Simulation summary

formula, space group, case, theory, remark, energy relative to the diamond cubic phase [meV/atom]
Ge, "I4/mmm, No. 139", started as I4/mmm, PET-OMat-S (machine-learned potential), -, 339.1
BC8 Si, -, -, PBE, -, 158.1
hcp Sn, -, -, WC, doubtful: it includes the strain energy of another functional's geometry, -7.62
C, "P43212, No. 96", -, PBE+D4, doubtful: it includes the strain energy of another functional's geometry, 913.8